Computed values

| Compound | Space group | Case | Theory | Remark | Result |
|---|---|---|---|---|---|
| gaseous Si2H5(NiPr2) | - | name: (diisopropylamino)disilane | B2GP-PLYP-D3(BJ)//ωB97X-D3(BJ) | not checked against measurements; the ion is at best metastable | anion vertical electron detachment energy (VEDE) 0.34 eV |
| CO* on Si-terminated NbSi<sub>2</sub>(10-12) | - | - | detailed balance with unit sticking on rev-vdW-DF2 | this method missed its lab check on binding energies | lg(k<sub>des</sub>/s⁻¹) at T = 200 °C 1.3; lg(k<sub>des</sub>/s⁻¹) at T = 300 °C 3.7; lg(k<sub>des</sub>/s⁻¹) at T = 400 °C 5.4 |
| the reaction Ir(MeCp)(chd)(g) + 12 HCOOH(g) → Ir(s) + 24 CO(g) + 39/2 H2(g) | - | chd: 1,3-cyclohexadiene | RPBE//rev-vdW-DF2 | this method missed its lab check, putting depositions too far uphill | electronic energy of reaction 24.59 eV; free energy change of the reaction at 200 °C, 1 bar of each gas -0.80 eV; free energy change of the reaction at 300 °C, 1 bar of each gas -5.04 eV; free energy change of the reaction at 400 °C, 1 bar of each gas -9.30 eV |
| (001) face of HfO<sub>2</sub> in the monoclinic P21/c phase | - | with water at a chemical potential of -1.5 eV from a free molecule's energy at 0 K, lowest termination found | r2SCAN+rVV10 | this method missed its lab check | surface energy 1.54 J/m² |
| wurtzite aluminium nitride | P6<sub>3</sub>mc | mercury substitutional on aluminum, net spin 2 μB at charge +1 and 1 μB at charge 0 | DD-r2SCAN | - | mass-weighted atomic displacement between the relaxed +1 and 0 charge states 2.45 amu^½ Å; maximum atomic displacement between charge states +1 and 0 0.16 Å |
| 3C-carborundum | F-43m | yttrium substitutional on silicon, charge -1, no free-carrier scattering, 1e20 defects/cm³ | r2SCAN + T-matrix and Boltzmann transport | this method missed its lab check on dopants that give free carriers; the defect's scattering is probably a little low; may not be converged in the phonon mesh | lattice thermal conductivity κ<sub>L</sub> at room temperature including only the force-constant perturbation of the defect 247 W m-1 K-1 |
| a-In–Ga–Zn–O with cation ratio In:Ga:Zn = 2:1:3 | - | Zn atom (bonded to 4 O at 1.91 to 2.08 Å), defect-free, quenched sample 1 | LAK on r2SCAN geometries | such values missed their lab check; a learned potential made the glass | ⁶⁷Zn NMR quadrupolar coupling parameter C_Q -18.3 MHz |
| gas-phase dissociative electron attachment e⁻ + WPhF5 → WF5 + Ph⁻ | - | - | r2SCAN-D4//ωB97X-D3(BJ) | not checked against measurements | reaction threshold energy from thermochemistry at 0 K 1.78 eV |